* Cl8Hg2Os [C2/m]: r²SCAN+rVV10 absolute value of the nuclear quadrupole coupling constant of osmium 177 MHz, highest pure quadrupole resonance frequency of osmium 89.5 MHz
* Ba6Sr8Ni [R-3]: r2SCAN absolute value of the nuclear quadrupole coupling constant of nickel 2.17 MHz, highest pure quadrupole resonance frequency of nickel 1.09 MHz
* Au6Ca2Ge [P-3m1]: r2SCAN absolute value of the nuclear quadrupole coupling constant of gold 145 MHz, highest pure quadrupole resonance frequency of gold 73.2 MHz, V_zz at the Ge nucleus 0.39 ×10²¹ V/m², absolute value of the nuclear quadrupole coupling constant of germanium 1.87 MHz, highest pure quadrupole resonance frequency of germanium 0.312 MHz
* CoIr2Te6 [C2/m]: r2SCAN absolute value of the nuclear quadrupole coupling constant of iridium 186 MHz, highest pure quadrupole resonance frequency of iridium 106 MHz
* AlAuCu2 [I4/mmm]: r2SCAN absolute value of the nuclear quadrupole coupling constant of copper 0.583 MHz, highest pure quadrupole resonance frequency of copper 0.292 MHz, V_zz at the Au nucleus -18.0 ×10²¹ V/m², EFG asymmetry (Au) 0.00
* Au2NNi6S [R-3m]: r2SCAN absolute value of the nuclear quadrupole coupling constant of gold 41.2 MHz, highest pure quadrupole resonance frequency of gold 20.6 MHz
* Au4Pt3Sr2 [Fmmm]: r2SCAN absolute value of the nuclear quadrupole coupling constant of gold 287 MHz, highest pure quadrupole resonance frequency of gold 144 MHz
* C24H16HgMn2N4S6Sb2 [P-1]: r²SCAN+rVV10 absolute value of the nuclear quadrupole coupling constant of mercury 622 MHz, highest pure quadrupole resonance frequency of mercury 312 MHz
* AuNiZn2 [P4/mmm]: r2SCAN absolute value of the nuclear quadrupole coupling constant of gold 43.4 MHz, highest pure quadrupole resonance frequency of gold 21.7 MHz, EFG asymmetry (Zn) 0.06
* Sr2AuSn [P4/mmm]: r2SCAN absolute value of the nuclear quadrupole coupling constant of gold 35.5 MHz, highest pure quadrupole resonance frequency of gold 17.7 MHz
* SrCa2Al2 [C2/m]: r2SCAN absolute value of the nuclear quadrupole coupling constant of calcium 2.92 MHz, highest pure quadrupole resonance frequency of calcium 0.598 MHz, V_zz at the Al nucleus 1.74 ×10²¹ V/m², EFG asymmetry (Al) 0.13, absolute value of the nuclear quadrupole coupling constant of aluminum 6.18 MHz, highest pure quadrupole resonance frequency of aluminum 1.85 MHz
* IrMgTb4 [F-43m]: r2SCAN absolute value of the nuclear quadrupole coupling constant of iridium 560 MHz, highest pure quadrupole resonance frequency of iridium 280 MHz
* NiPdPtTi [I-4m2]: r2SCAN absolute value of the nuclear quadrupole coupling constant of nickel 0.907 MHz, highest pure quadrupole resonance frequency of nickel 0.454 MHz
* Ga2La4N [C2/m]: r2SCAN absolute value of the nuclear quadrupole coupling constant of nitrogen 0.102 MHz, highest pure quadrupole resonance frequency of nitrogen 0.097 MHz
* Pd4Au4Sn [I4/mmm]: r2SCAN absolute value of the nuclear quadrupole coupling constant of gold 116 MHz, highest pure quadrupole resonance frequency of gold 61.0 MHz
* AuLa2Si3Zn4 [P-4m2]: r2SCAN absolute value of the nuclear quadrupole coupling constant of gold 303 MHz, highest pure quadrupole resonance frequency of gold 152 MHz
* Cl4IrNa [C2/m]: r²SCAN+rVV10 absolute value of the nuclear quadrupole coupling constant of iridium 438 MHz, highest pure quadrupole resonance frequency of iridium 221 MHz
* Ba4PdSr2 [C2/m]: r2SCAN absolute value of the nuclear quadrupole coupling constant of palladium 53.5 MHz, highest pure quadrupole resonance frequency of palladium 15.0 MHz
* As2IrLa [Cmcm]: r2SCAN absolute value of the nuclear quadrupole coupling constant of iridium 225 MHz, highest pure quadrupole resonance frequency of iridium 121 MHz
* AuInZr2 [P4/mmm]: r2SCAN absolute value of the nuclear quadrupole coupling constant of gold 237 MHz, highest pure quadrupole resonance frequency of gold 119 MHz
* Eu2IrLiO6 [P21/c]: r2SCAN absolute value of the nuclear quadrupole coupling constant of iridium 69.4 MHz, highest pure quadrupole resonance frequency of iridium 36.7 MHz
* InLa4Mg [C2/m]: r2SCAN absolute value of the nuclear quadrupole coupling constant of indium 123 MHz, highest pure quadrupole resonance frequency of indium 19.3 MHz
* F6HgKZn [P-31c]: r2SCAN absolute value of the nuclear quadrupole coupling constant of mercury 87.6 MHz, highest pure quadrupole resonance frequency of mercury 43.8 MHz
* Al2CuMgPt4 [R-3m]: r2SCAN absolute value of the nuclear quadrupole coupling constant of copper 0.282 MHz, highest pure quadrupole resonance frequency of copper 0.141 MHz